RhCdBi in F-43m by r²SCAN+rVV10 → V/N 22 Å³/atom